With hybrid DFT (HSE06), we obtain for a dangling bond of Si3≡Si• type near the Si(001)/SiO2 interface (0.8 Å into Si from interface 2, EF = E_VBM(Si), H2 molecule reference) (remark: one site in one model; not checked against measurements) a formation energy of the defect in charge state +1 relative to the same site passivated by hydrogen of 1.26 eV, a formation energy of the defect in charge state 0 relative to the same site passivated by hydrogen of 1.15 eV and a formation energy of the defect in charge state -1 relative to the same site passivated by hydrogen of 1.97 eV.